{"compound": "InNiY", "space_group": "P-62m", "method": "r²SCAN", "modulus of elasticity in shear [GPa]": 32, "E [GPa]": 87}
{"compound": "LaAlTeO6", "space_group": "P312", "method": "r²SCAN", "modulus of elasticity in shear [GPa]": 66, "E [GPa]": 172}
{"compound": "HfPtSi", "space_group": "Pnma", "method": "r²SCAN", "modulus of elasticity in shear [GPa]": 110, "E [GPa]": 281}
{"compound": "Co5MgY12", "space_group": "Immm", "method": "r²SCAN", "modulus of elasticity in shear [GPa]": 25, "E [GPa]": 65}
{"compound": "Ti3Pd", "space_group": "P4/mmm", "method": "r²SCAN", "modulus of elasticity in shear [GPa]": 45, "E [GPa]": 120}
{"compound": "NRe2", "space_group": "P63/mmc", "method": "r²SCAN", "modulus of elasticity in shear [GPa]": 209, "E [GPa]": 538}
{"compound": "Li12Fe3Ge(HPO4)4(PO4)4", "space_group": "P-1", "method": "r2SCAN+U", "modulus of elasticity in shear [GPa]": 39, "E [GPa]": 99}
{"compound": "Pt2Sr3Zn3", "space_group": "Cmcm", "method": "r²SCAN", "modulus of elasticity in shear [GPa]": 19, "E [GPa]": 51}
{"compound": "Cu15Ge4", "space_group": "I-43d", "method": "PBEsol", "modulus of elasticity in shear [GPa]": 49, "E [GPa]": 133}
{"compound": "Al7Ta4Ti2", "space_group": "R-3m", "method": "r²SCAN", "modulus of elasticity in shear [GPa]": 98, "E [GPa]": 240}
{"compound": "N4ScZr5", "space_group": "C2/m", "method": "r²SCAN", "modulus of elasticity in shear [GPa]": 103, "E [GPa]": 259}
{"compound": "CoNi15O48Sr16", "space_group": "Cm", "method": "r2SCAN+U", "modulus of elasticity in shear [GPa]": 51, "E [GPa]": 129}
{"compound": "NSiZr3", "space_group": "Cmcm", "method": "r²SCAN", "modulus of elasticity in shear [GPa]": 103, "E [GPa]": 258}
{"compound": "Pb15RuTe24", "space_group": "P1", "method": "r2SCAN+rVV10", "modulus of elasticity in shear [GPa]": 11, "E [GPa]": 30}
{"compound": "InRbSb", "space_group": "P-3m1", "method": "r2SCAN+rVV10", "modulus of elasticity in shear [GPa]": 5, "E [GPa]": 12}
{"compound": "InSeTe", "space_group": "P21/c", "method": "r2SCAN+rVV10", "modulus of elasticity in shear [GPa]": 13, "E [GPa]": 33}
{"compound": "SrSn3Se4", "space_group": "Pm", "method": "r2SCAN+rVV10", "modulus of elasticity in shear [GPa]": 20, "E [GPa]": 49}
{"compound": "AlGe", "space_group": "P21/c", "method": "r²SCAN", "modulus of elasticity in shear [GPa]": 48, "E [GPa]": 115}
{"compound": "BiGaSn2", "space_group": "I-42d", "method": "r2SCAN+rVV10", "modulus of elasticity in shear [GPa]": 22, "E [GPa]": 56}
{"compound": "Au2La", "space_group": "Imma", "method": "PBEsol", "modulus of elasticity in shear [GPa]": 17, "E [GPa]": 49}
{"compound": "AgCrO8S2", "space_group": "C2/m", "method": "r2SCAN+rVV10", "modulus of elasticity in shear [GPa]": 32, "E [GPa]": 83}
{"compound": "CuSrTe3Y", "space_group": "Pnma", "method": "r2SCAN+rVV10", "modulus of elasticity in shear [GPa]": 22, "E [GPa]": 57}
{"compound": "AsAuO4", "space_group": "C2/c", "method": "r²SCAN", "modulus of elasticity in shear [GPa]": 16, "E [GPa]": 40}
{"compound": "Hg8Cd23ReTe32", "space_group": "P-42m", "method": "r2SCAN+rVV10", "modulus of elasticity in shear [GPa]": 13, "E [GPa]": 36}
{"compound": "TiVP", "space_group": "Pnma", "method": "r²SCAN", "modulus of elasticity in shear [GPa]": 126, "E [GPa]": 311}
{"compound": "FeAsO4 (ferric arsenate)", "space_group": "Pnma", "method": "r2SCAN+U", "modulus of elasticity in shear [GPa]": 55, "E [GPa]": 138}
{"compound": "La2ZnSi", "space_group": "P21/m", "method": "r²SCAN", "modulus of elasticity in shear [GPa]": 29, "E [GPa]": 74}
{"compound": "LaPtSi", "space_group": "P213", "method": "r²SCAN", "modulus of elasticity in shear [GPa]": 28, "E [GPa]": 79}
{"compound": "Th2Cu2Sn", "space_group": "Cmmm", "method": "r²SCAN", "modulus of elasticity in shear [GPa]": 34, "E [GPa]": 90}
{"compound": "Hf5NbSi4", "space_group": "P4/m", "method": "r²SCAN", "modulus of elasticity in shear [GPa]": 110, "E [GPa]": 269}
{"compound": "CoGe2 (cobalt digermanide)", "space_group": "Cmce", "method": "r²SCAN", "modulus of elasticity in shear [GPa]": 77, "E [GPa]": 197}
{"compound": "Ba2InSbTe5", "space_group": "Pnma", "method": "r²SCAN", "modulus of elasticity in shear [GPa]": 12, "E [GPa]": 31}